DFT results

Compound; Symmetry; Theory; Result
Ge2Sb2Se5; P-3m1; r²SCAN+rVV10; "percentage lattice strain Δa/a at 1% volume dilatation 0.20; percent c-axis strain at 1% volumetric strain 0.61"
As3 Ga1 In2; I-4m2; r²SCAN+rVV10; "percentage lattice strain Δa/a at 1% volume dilatation 0.35; percent c-axis strain at 1% volumetric strain 0.31"
Co1 F3 Na1; Cmcm; r²SCAN+U; "percentage lattice strain Δa/a at 1% volume dilatation 0.28; percent change in lattice parameter b per 1% change in volume 0.50; percent c-axis strain at 1% volumetric strain 0.23"
Ba(O2)3; C2/c; r²SCAN; "percentage lattice strain Δa/a at 1% volume dilatation 0.29; percent change in lattice parameter b per 1% change in volume 0.64; percent c-axis strain at 1% volumetric strain 0.07"
Cd4 Mg1 Te5; I-4m2; r²SCAN+rVV10; "percentage lattice strain Δa/a at 1% volume dilatation 0.33; percent c-axis strain at 1% volumetric strain 0.34"
C1 Ta2; Pbcn; r²SCAN; "percentage lattice strain Δa/a at 1% volume dilatation 0.31; percent change in lattice parameter b per 1% change in volume 0.35; percent c-axis strain at 1% volumetric strain 0.34"